{"compound": "scandium bismuth sulfide ScBiS2", "space_group": "C2/c, no. 15", "system": "uniaxial [010] strain of -2.4%", "method": "HSE06", "average DOS within approximately ±0.2 eV of the Fermi level [states/eV per atom]": 0.127, "uniaxial stress (+ tensile, − compressive) [GPa]": -2.202}
{"compound": "lanthanum ruthenium germanide LaRu2Ge2", "space_group": "I4/mmm, no. 139", "method": "HSE06", "average DOS within approximately ±0.2 eV of the Fermi level [states/eV per atom]": 0.331}